Simulation summary

Q: What does r2SCAN give for Li2RhCdIn [R-3m, #166] (element: Rh)?
A: The mean Rh 3d5/2 core-level shift due to screening is 0.39 eV.